According to DFT-PBEsol, LaAlO3 perovskite (stress-free, space group Imma, pseudocubic axes a ≤ b ≤ c, single domain at 0 K and fixed strain) has a lowest principal static permittivity of 25.1, a middle principal static permittivity of 26.1 and a highest principal static permittivity of 29.0.
At the r2SCAN+rVV10 level, HfO2 (polar orthorhombic, No. 29) doped with Y and Nb on 12.5% and 12.5% of the cation sites respectively (σ = 0, Hf24Y4Nb4O64 SQS (one configuration), lowest path found for P reversal of 32 f.u., no constraint on the path) shows a volume per cation site (at the transition state) of 33.78 Å³ and a computed band gap (at the transition state) of 3.56 eV.
At the LAK on r2SCAN geometries level, an O atom (neighbours Ga at 1.83 Å (which has 3 O), In at 2.13 Å (5 O), In at 2.31 Å (5 O); 2.75 Å from the defect) at an O vacancy (charge +1; the missing O was bonded to 1 Ga and 2 Zn; nearest metals Ga at 1.8 Å, Zn at 2.0 Å, Zn at 2.2 Å, In at 2.9 Å and Ga at 3.4 Å) in amorphous InGaZnO_x (In/Ga/Zn molar ratio 5/1/3) (remark: a learned potential made the glass; this form is never the stable one in HSE06) shows a net s spin on the atom (in its PAW sphere) of 0.004 electrons and a net p spin on the atom (in its PAW sphere) of 0.057 electrons.
According to r2SCAN with a full core hole, the O atom (of those within 4 Å) whose 1s level changes most at an O vacancy (charge 0) in amorphous In-Ga-Zn oxide (In:Ga:Zn = 3:1:2) (remark: such values missed their lab check; a learned potential made the glass; some sites may ionize in a larger cell; some sites include a lasting rearrangement of the glass) has a centroid of the O K-edge absorption (over 528 to 548 eV, with 1 eV broadening, calibrated to ZnO's measured peak, highest of 14 sites) of 539.02 eV, a scatter (1σ) of the centroid of the O K-edge absorption (over 14 sites) of 0.24 eV, a shift of the onset of the O K-edge absorption (relative to the same atom without the defect, mean over 14 sites) of -0.23 eV, a shift of the onset of the O K-edge absorption (relative to the same atom without the defect, lowest of 14 sites) of -0.72 eV, a shift of the onset of the O K-edge absorption (relative to the same atom without the defect, highest of 14 sites) of 0.12 eV and a scatter (1σ) of the shift of the onset of the O K-edge absorption (over 14 sites) of 0.23 eV.
At the DFT-HSE06 level, Nb7B6C3 (Cmmm) (r2SCAN structure, axes a < c < b) shows a ballistic conductance per area (across the (111) plane) of 0.329 ×10¹⁵ S/m².
According to r2SCAN with HSE06 band edges + a polaron self-interaction correction, Be on Ga's site in GaAl7N8 (Cm) (an ordered alloy) (remark: such peaks were too low in GaN; this method missed its lab check on levels) has an emission peak if radiative (electron capture at charge 0) of 2.89 eV.
At the r2SCAN ΔSCF on r2SCAN+rVV10 geometries level, an N atom (bonded to N and O) of intact adsorbed N2O on uncovered (111) face of CoSi2 with a terminal silicon–cobalt–silicon trilayer (adsorption density 0.91 nm⁻²) (remark: not checked against measurements; at best metastable, as a reacted form is lower) shows a core-level N 1s binding-energy shift (relative to N bonded to N and O in gaseous N2O, after adding the adsorbate-free surface's work function) of -7.75 eV, an initial-state part of the N 1s shift (relative to N bonded to N and O in gaseous N2O, after adding the adsorbate-free surface's work function) of -2.16 eV and a final-state (screening) part of the N 1s shift (relative to N bonded to N and O in gaseous N2O, after adding the adsorbate-free surface's work function) of -5.59 eV.
At the DFT-r2SCAN level, Cr3Si-type Mo3Sn (remark: not checked against measurements) shows a product ρλ of resistivity and mean free path (constant mean free path) of 9.84 ×10⁻¹⁶ Ω m².
According to rev-vdW-DF2, Cl-precovered Mo(110) (8.9 Cl per nm²) with adsorbed SiH4 (A = 1.12 nm²) (remark: an adsorbed state may be short-lived; it may split as it lands) has a Si-H bond length within the adsorbate of 1.49 Å.
According to ωB97M-V//ωB97X-D3(BJ), the electron-induced loss of a singly charged bromine cation from gas-phase CF3Br leaving neutral CF3 and 2 free electrons has a thermochemical threshold energy at 0 K of 14.69 eV.
At the LAK on r2SCAN geometries level, Si3Ge (P-4m2) with Al on 1.56% of the Ge sites (1.9×10²⁰ cm⁻³) (ordered alloy, periodic array of neutral dopants, at the undoped r2SCAN lattice, no spin-orbit coupling) (remark: not checked against measurements) shows a number of free holes per dopant of 1.
According to PBE0-D3(BJ)/SMD//B3LYP-D4, the HF-induced splitting of the Si–N bond in a water-solvated silicon nitride cluster (Si(NHSiH3)(NH2)2-NHSiH3) (explicit solvation by 3 further H2O, 1 mol dm⁻³ etchant, by an associative mechanism) (remark: this method missed its lab check; probably overstates the barrier, as another protonated group would leave first; ωB97M-V's Si-N barriers are far below those from measured etch rates) has a Gibbs energy barrier at 25 °C (largest rise from the reactants or any minimum reached first) of 59.4 kJ/mol and a log10 of the Eyring rate per bond in s⁻¹ (25 °C, 1 mol/L of etchant) of 2.4.